| Formula | Symmetry | Functional | Remark | Result |
|---|---|---|---|---|
| Ti2O(PO4)2 | P-1 | DFT-r2SCAN | - | stiffness coefficient c24 10.7 GPa; stiffness coefficient c25 5.9 GPa; stiffness coefficient c26 21.4 GPa; stiffness coefficient c34 9.3 GPa; stiffness coefficient c35 37.5 GPa; stiffness coefficient c36 8.7 GPa |
| Sc8IrIn2 | Immm | DFT-r2SCAN | - | stiffness coefficient c44 27.3 GPa; stiffness coefficient c55 48.7 GPa; stiffness coefficient c66 40.9 GPa |
| monoclinic lithium zinc germanate | Pc | DFT-r2SCAN | - | stiffness coefficient c46 1.0 GPa |
| triclinic BaTaV₂O₈ | P1 | r2SCAN+U | - | stiffness coefficient c11 106 GPa; stiffness coefficient c12 61.9 GPa; stiffness coefficient c13 27.3 GPa; stiffness coefficient c22 119 GPa; stiffness coefficient c23 33.1 GPa; stiffness coefficient c33 92.5 GPa |
| monoclinic cesium fluorosulfate | P2₁/c | DFT-r2SCAN | - | stiffness coefficient c44 6.6 GPa; stiffness coefficient c55 7.4 GPa; stiffness coefficient c66 8.2 GPa; stiffness coefficient c15 0.2 GPa; stiffness coefficient c25 -0.7 GPa; stiffness coefficient c35 -3.2 GPa |
| orthorhombic Hf₄MnRu₃ | Pmmm | DFT-r2SCAN | - | stiffness coefficient c44 142 GPa; stiffness coefficient c55 83.3 GPa; stiffness coefficient c66 81.8 GPa |
| tetragonal FeRu₄Al₃ | P4/mmm | DFT-r2SCAN | - | stiffness coefficient c11 408 GPa; stiffness coefficient c12 113 GPa; stiffness coefficient c13 158 GPa; stiffness coefficient c33 367 GPa; stiffness coefficient c44 151 GPa; stiffness coefficient c66 104 GPa |
| orthorhombic ZrCo₅Ga₇ | Imm2 | DFT-r2SCAN | - | stiffness coefficient c44 75.9 GPa; stiffness coefficient c55 69.3 GPa; stiffness coefficient c66 74.3 GPa |
| VB3 | C2/m | DFT-r2SCAN | - | stiffness coefficient c44 284 GPa; stiffness coefficient c55 277 GPa; stiffness coefficient c66 283 GPa; stiffness coefficient c15 -84.8 GPa; stiffness coefficient c25 27.9 GPa; stiffness coefficient c35 -60.1 GPa |
| MgCoRhGa | F-43m | DFT-r2SCAN | - | stiffness coefficient c11 212 GPa; stiffness coefficient c12 98.9 GPa; stiffness coefficient c44 100 GPa |
| trigonal TiV₃W₂ | P3̄m1 | DFT-r2SCAN | - | stiffness coefficient c11 333 GPa; stiffness coefficient c12 155 GPa; stiffness coefficient c13 161 GPa; stiffness coefficient c33 328 GPa; stiffness coefficient c44 79.9 GPa; stiffness coefficient c14 -0.6 GPa |
| triclinic Fe₂Ti₃Nb(PO₄)₆ | P1 | r2SCAN+U | - | stiffness coefficient c24 -4.9 GPa; stiffness coefficient c25 -0.5 GPa; stiffness coefficient c26 -30.0 GPa; stiffness coefficient c34 -15.3 GPa; stiffness coefficient c35 -19.3 GPa; stiffness coefficient c36 -5.8 GPa |
| monoclinic C₅H₄AgF₃N₂O₃S | C2/c | r2SCAN+rVV10 | - | stiffness coefficient c11 17.1 GPa; stiffness coefficient c12 11.0 GPa; stiffness coefficient c13 8.3 GPa; stiffness coefficient c22 23.9 GPa; stiffness coefficient c23 15.6 GPa; stiffness coefficient c33 29.6 GPa |
| tetragonal La₃VN₅ | I4/mcm | DFT-r2SCAN | - | stiffness coefficient c11 196 GPa; stiffness coefficient c12 81.2 GPa; stiffness coefficient c13 98.5 GPa; stiffness coefficient c33 256 GPa; stiffness coefficient c44 71.7 GPa; stiffness coefficient c66 35.9 GPa |
| orthorhombic ScHfNi₂Al₄ | Amm2 | DFT-r2SCAN | - | stiffness coefficient c44 80.8 GPa; stiffness coefficient c55 90.0 GPa; stiffness coefficient c66 133 GPa |
| monoclinic Y₅Al | C2/m | DFT-r2SCAN | - | stiffness coefficient c44 42.4 GPa; stiffness coefficient c55 24.4 GPa; stiffness coefficient c66 38.1 GPa; stiffness coefficient c15 -6.7 GPa; stiffness coefficient c25 -6.2 GPa; stiffness coefficient c35 11.3 GPa |
| BaNiO2 | Cmcm | r2SCAN+U | - | stiffness coefficient c44 24.7 GPa; stiffness coefficient c55 9.8 GPa; stiffness coefficient c66 40.6 GPa |
| orthorhombic YbNiAl₂ | Cmcm | DFT-r2SCAN | - | stiffness coefficient c44 50.4 GPa; stiffness coefficient c55 93.3 GPa; stiffness coefficient c66 48.5 GPa |
| hexagonal Y₂PtSi₃ | P6/mmm | DFT-r2SCAN | - | stiffness coefficient c11 274 GPa; stiffness coefficient c12 99.0 GPa; stiffness coefficient c13 49.9 GPa; stiffness coefficient c33 162 GPa; stiffness coefficient c44 60.8 GPa |
| monoclinic SrNiTiS₃ | P2₁/m | DFT-r2SCAN | - | stiffness coefficient c44 44.6 GPa; stiffness coefficient c55 39.9 GPa; stiffness coefficient c66 65.7 GPa; stiffness coefficient c15 -11.7 GPa; stiffness coefficient c25 0.3 GPa; stiffness coefficient c35 8.3 GPa |
| monoclinic Ni₃PtSi₄ | P2₁/m | DFT-r2SCAN | - | stiffness coefficient c44 105 GPa; stiffness coefficient c55 132 GPa; stiffness coefficient c66 118 GPa; stiffness coefficient c15 -3.8 GPa; stiffness coefficient c25 -2.6 GPa; stiffness coefficient c35 -3.6 GPa |
| orthorhombic Mg₂PSe | Cmmm | DFT-r2SCAN | - | stiffness coefficient c11 118 GPa; stiffness coefficient c12 19.1 GPa; stiffness coefficient c13 40.7 GPa; stiffness coefficient c22 108 GPa; stiffness coefficient c23 40.7 GPa; stiffness coefficient c33 105 GPa |
| Y3Fe2Si4 | C2/m | DFT-r2SCAN | - | stiffness coefficient c44 59.6 GPa; stiffness coefficient c55 61.6 GPa; stiffness coefficient c66 84.0 GPa; stiffness coefficient c15 15.0 GPa; stiffness coefficient c25 2.7 GPa; stiffness coefficient c35 -14.4 GPa |
| orthorhombic YAuOS | P222₁ | DFT-r2SCAN | - | stiffness coefficient c44 3.3 GPa; stiffness coefficient c55 41.8 GPa; stiffness coefficient c66 2.8 GPa |
| cubic terbium dihydride | - | DFT-r2SCAN | - | stiffness coefficient c11 138 GPa; stiffness coefficient c12 61.5 GPa; stiffness coefficient c44 74.5 GPa |
| monoclinic Ca₂AgScSe₄ | P2/m | DFT-r2SCAN | - | stiffness coefficient c46 7.0 GPa |
| monoclinic LaAuS₂ | Pc | r2SCAN+rVV10 | - | stiffness coefficient c46 0.6 GPa |
| Ag7PS6 | P213 | DFT-r2SCAN | - | stiffness coefficient c11 65.0 GPa; stiffness coefficient c12 41.1 GPa; stiffness coefficient c44 15.5 GPa |
| tetragonal Bi₂Cu₂O₂TeS | P4mm | DFT-r2SCAN | - | stiffness coefficient c11 151 GPa; stiffness coefficient c12 54.8 GPa; stiffness coefficient c13 55.9 GPa; stiffness coefficient c33 101 GPa; stiffness coefficient c44 23.6 GPa; stiffness coefficient c66 41.9 GPa |
| monoclinic SrGaSbO₅ | C2/c | DFT-r2SCAN | elastically unstable | stiffness coefficient c44 11.7 GPa; stiffness coefficient c55 85.1 GPa; stiffness coefficient c66 47.3 GPa; stiffness coefficient c15 58.9 GPa; stiffness coefficient c25 12.4 GPa; stiffness coefficient c35 -10.3 GPa |
| tetragonal CoMn₂N₂ | I4/mmm | DFT-r2SCAN | - | stiffness coefficient c11 294 GPa; stiffness coefficient c12 54.6 GPa; stiffness coefficient c13 62.1 GPa; stiffness coefficient c33 363 GPa; stiffness coefficient c44 74.1 GPa; stiffness coefficient c66 122 GPa |
| orthorhombic dithorium oxide phosphate | Cmce | DFT-r2SCAN | - | stiffness coefficient c44 31.2 GPa; stiffness coefficient c55 24.6 GPa; stiffness coefficient c66 18.9 GPa |